amorphous mixed oxide of indium, gallium and zinc in the atomic proportions 2:3:1, O atom (bonded to 1 In, 1 Ga and 2 Zn; 2.99 Å from the defect) at an O vacancy with one H 3.0 Å away (charge -1; as H on metal; the missing O was bonded to 2 Ga and 1 Zn; the metals nearest to the vacant site are Zn at 1.8 Å, In at 2.0 Å, In at 2.5 Å, Ga at 3.3 Å and Ga at 3.5 Å) by DFT (r2SCAN) (remark: such values missed their lab check; a learned potential made the glass; metals trap two of the electrons, and in HSE06 such forms are almost never as stable as charge +1; includes a lasting rearrangement of the glass; the sign means little, as η is near 1) => oxygen-17 quadrupolar coupling C_Q -2.62 MHz, electric field gradient asymmetry parameter 0.98
TaSi₂ (tantalum disilicide) [P6₂22, hexagonal], substitutional antimony on the tantalum site (Sb_Ta), rich limits from the elemental reference phases or the onset of spontaneous vacancy formation, neglecting secondary compound phases by optB86b-vdW on r²SCAN geometries (remark: not checked against measurements) => dissolution energy of Sb from bulk Sb (Ta-rich) 5.71 eV, dissolution energy of Sb from bulk Sb (Si-rich) 4.34 eV
bilayer of α-In2Se3-type Ga2Te3 (fourfold side down) in AbBcA CaAbC stacking, anion positions in capital letters, lowest atomic plane first by DFT (LDA) (remark: not checked against measurements; rough, as the gap is nearly or fully closed; a layer's own planes slip at some shifts, so it may keep its form only by symmetry) => valence-band maximum (VBM) vs. vacuum above the slab -5.237 eV, conduction band minimum relative to the top vacuum level -5.371 eV
amorphous Al₂O₃ bearing F, in a rearranged configuration, one impact of a neutral 35 eV Ar atom, perpendicular incidence, path 1.32 Å from F lying 0.7 Å above the top and 1.45 Å from Al lying 0.5 Å below the top, slab temperature 0 K by r²SCAN molecular dynamics (remark: one trajectory, not a mean; a learned potential made the glass) => highest recoil energy among the slab's fluorine atoms 6.78 eV
As dangling bond (backed by two Ga and one Al) with S in place of the As near the interface of Al2O3 on As-terminated GaAs(001), 1.0 Å from interface 2 on the GaAs side, bottom As-terminated GaAs(001) surface in contact with Al₂O₃ by DFT (r2SCAN) (remark: one site in one model; shallow levels aren't counted) => lowest-energy charge state over the entire GaAs bandgap 0.00 e
the gas-phase protolysis GaH(CH3)2 + H2 → GaH2(CH3) + CH4 by PW6B95-D3(BJ)//ωB97X-D3(BJ) => enthalpy of reaction at 298 K -26.3 kJ/mol
β-Si3N4(10-10) with 4.5 NH2 and 4.5 NH per nm², etch step (*N)3SiF + HCl(g) → (*N)2SiClF + *NH (HCl breaking the Si-N back bond), 1.32 nm² cell by HSE06-D3(BJ)//r²SCAN+rVV10 with a CCSD(T) cluster correction (remark: r2SCAN+rVV10 missed its lab check on barriers; a higher saddle may lie on the way) => TS energy relative to isolated reactants 1.07 eV, ΔE‡_rev 0.49 eV
the reaction Si3H8* → SiH3SiH2* + SiH3* on Si-terminated tetragonal WSi2(112) precovered with 8.0 Cl per nm², 1.24 nm² cell by harmonic transition-state theory on RPBE//rev-vdW-DF2 (remark: the layer has a lower arrangement that the search missed; the surface itself rearranges; counts from the reactant's rearranged layer; the top may be too high, as its layer is in a higher form than the reactant's; may include a further rebuilding of the surface) => base-10 logarithm of the reaction probability per incident gas molecule at 300 °C, if not blocked by the layer -39.9
reaction Ni(CH2CHCH2)(Cp)* + H* → Ni(Cp)* + CH3CHCH2* on Al-terminated NiAl(100) by r²SCAN+rVV10//rev-vdW-DF2 (remark: the same calculation in rev-vdW-DF2 missed its lab check; no saddle was found on the path) => activation energy along the proposed path, from separately adsorbed reactants 0.88 eV
(0001) face of 4H-SiC fully covered with OH, one on each surface Si atom, ordered monolayer of the aminosilane C15H35NSi (O-H* + R-SiMe2(NMe2) → O-SiMe2R* + HNMe2, R = undecyl), 1-molecule cell, 2.44 molecules/nm² by r²SCAN+rVV10 on rev-vdW-DF2 geometries (remark: not checked against measurements; on the hexagonally stacked one of this polytype's two terraces) => energy of reaction per attached molecule starting from the unfunctionalised substrate and the gas (negative if downhill) -0.91 eV
hydroxylated (1̄11) surface of monoclinic HfO₂ with 2.3 terminal and 2.3 bridging OH groups per nm², surface Hf atom (bonded to 6 O, and to O of the adsorbate; 1.6 Å below the adsorbate-free surface's top heavy atom) beside the adsorbed product of the step O-H* + VOCl3 → O-VOCl2* + HCl, surface coverage 0.76 nm⁻² by HSE06 ΔSCF on r²SCAN+rVV10 geometries (remark: its lab check passed, but had no case like this; the product may have lower forms; less sure for a transition metal in a compound) => ΔBE(Hf 4f7/2) vs. the substrate peak 0.13 eV
Hhfac adsorbed on Ir(100), Hhfac: hexafluoroacetylacetone (enol) by optB88-vdW//rev-vdW-DF2 (remark: the same calculation in rev-vdW-DF2 missed its lab check on binding energies) => adsorption free energy in the harmonic approximation at 200 °C and 10 Pa -0.91 eV, adsorption free energy in the harmonic approximation at 300 °C and 10 Pa -0.59 eV, adsorption free energy in the harmonic approximation at 400 °C and 10 Pa -0.28 eV
reaction Cu(hfac)(cod)* → Cu(cod)* + hfac* on Al-terminated θ-CuAl2(001) precovered with 13.7 H per nm², 1.83 nm² cell, cod: 1,5-cyclooctadiene, hfac: hexafluoroacetylacetonate by optB88-vdW//rev-vdW-DF2 (remark: the same calculation in rev-vdW-DF2 missed its lab check on clean surfaces' barriers; the surface itself rearranges; the layer rearranges into a higher form than its reference, and a lower one may exist; an adsorbed state may be short-lived; it may split as it lands; the barrier may be too high, as the path starts above the reactants' lowest state; the saddle has no imaginary mode on a rigid slab; may include a further rebuilding of the surface) => activation energy from the adsorbed reactant 0.61 eV
bare Mo(110), band of the symmetric Mo-Si stretch of SiH bonded to three Mo (one mode per cell) at the reacting site before the step Cl* + SiH3* → SiH3Cl (earlier: SiH3Cl dissociates at its bond to Cl), 1.1 nm² cell by r²SCAN+rVV10 (remark: such values missed their lab check in r2SCAN+rVV10) => harmonic frequency 370 cm-1
freestanding graphene, one impact of a neutral 15 eV Ar atom, incident along the normal, aimed at a point 0.1 Å from the highest C atom, on a line that passes 0.10 Å from C at the top and 1.36 Å from C at the top, slab at 0 K, depths below the host's highest atom, negative above it by r²SCAN molecular dynamics (remark: one trajectory, not a mean) => projectile–nearest-atom separation at 1.3 fs 3.44 angstrom, projectile–nearest-atom separation at 8.9 fs 2.80 angstrom, projectile–nearest-atom separation at 16.8 fs 2.18 angstrom, projectile–nearest-atom separation at 28.6 fs 1.79 angstrom, projectile–nearest-atom separation at 70.2 fs 3.05 angstrom, projectile–nearest-atom separation at 98.8 fs 3.51 angstrom
reaction Rh(MeCp)(chd)* + O* → Rh(cyclo[C(CH2)CHCHCHCH])(chd)* + OH* on Rh(111) precovered with 7.6 O per nm², 1.57 nm² cell, chd: 1,3-cyclohexadiene by harmonic transition-state theory on r²SCAN+rVV10//rev-vdW-DF2 (remark: the same calculation in rev-vdW-DF2 missed its lab check on clean surfaces' barriers; includes a transfer of charge that depends on the cell, and is probably overstated; the layer has a lower arrangement that the search missed; the layer rearranges into a higher form than its reference, and a lower one may exist; the search may have missed a lower arrangement of the layer; the slab's lower magnetic state isn't used; may be too fast, as any rise to the separated fragments isn't counted) => log10 k_fwd (s⁻¹ per site, unit coverages) at 200 °C 2.3, log10 k_fwd (s⁻¹ per site, unit coverages) at 300 °C 4.0, log10 k_fwd (s⁻¹ per site, unit coverages) at 400 °C 5.2
an O vacancy near the interface of amorphous Al2O3 on bixbyite In2O3(001), 1.1 Å into the amorphous Al2O3 from interface 2, at a site bonded to 3 Al + 1 In by HISS (remark: one site in one model; shallow levels aren't counted; a nearby site is lower; a lower state of another sort isn't counted; a lower structure may be missing) => charge state q of lowest formation energy for E_F from VBM to CBM of bixbyite In₂O₃ 2 e
solid-phase CdBr₂, layered crystal, P63mc, 2 formula units in the primitive cell by rev-vdW-DF2 => calculated density 5.143 g/cc, lattice constant a 4.021 Å, lattice constant c 12.555 Å, wavenumber of the softest optical mode at Γ 20 cm-1
hydroxylated rutile SnO2(110), with 4.7 terminal OH and 4.7 bridging OH per nm², ordered monolayer of the aminosilane C8H21NSi (O-H* + R-SiMe2(NMe2) → O-SiMe2R* + HNMe2, R = butyl), 1-molecule cell, 2.33 molecules/nm² by r²SCAN+rVV10 on rev-vdW-DF2 geometries (remark: not checked against measurements; sensitive to the slab's thickness) => energy of reaction per attached molecule starting from the unfunctionalised substrate and the gas (negative if downhill) -0.98 eV
bilayer of ZrSSe (S-Zr-Se from the bottom) on ZrSSe (Se-Zr-S from the bottom) in AcB CbA stacking, anion positions in capital letters, lowest atomic plane first by rev-vdW-DF2 (remark: not checked against measurements; sensitive to the choice of valence shells) => vertical separation between the closest atomic planes of neighboring layers 3.064 angstrom
Ta2AlC [P63/mmc], Bi migration by the vacancy mechanism, on Al's site, paired with a vacancy of Al by RPBE on r²SCAN geometries (remark: the same calculation in r2SCAN missed its lab check; may not be converged with the cell's size) => extrinsic diffusion activation energy (fixed vacancy concentration) 0.15 eV
polar orthorhombic Hf₀.₂₅Zr₀.₇₅O₂ (space group 29) with cation-site Mg at 3.12% and compensating O vacancies on 1.56% of the O sublattice, fully relaxed, single Zr₂₄Hf₇MgO₆₃ SQS by DFT (r2SCAN) (remark: not checked against measurements) => K_VRH 201 GPa, Hill-averaged shear modulus 102 GPa
diffusion of the interstitial O along the coincidence interface of C54 TiSi2(001) with N-terminated TiN(111), coincidence cell of 7:19 surface cells, in-plane misorientation 4.2°, TiN slab strained by -3.1% and -3.6%, a axis shortest and c axis longest by DFT (r2SCAN) (remark: this method missed its lab check; an idealized interface; some host atoms leave their sites in the lowest form) => defect segregation energy, E_seg, from the TiSi₂ bulk to the boundary (negative for attraction) -2.61 eV
α-cristobalite SiO₂(101) surface with 4.9 single silanol groups per nm², band of the bend of OH bonded to Si (the higher in wavenumber of 2 such; one mode per cell) at the reacting site after the step O-H* + SiMe3(OMe) → O-SiMe2(OMe)* + CH4, 1.6 nm² surface cell by r²SCAN+rVV10 (remark: such values missed their lab check in r2SCAN+rVV10; the product may have lower forms) => harmonic frequency 1077 cm-1, harmonic wavenumber with deuterium substituted for hydrogen 814 cm-1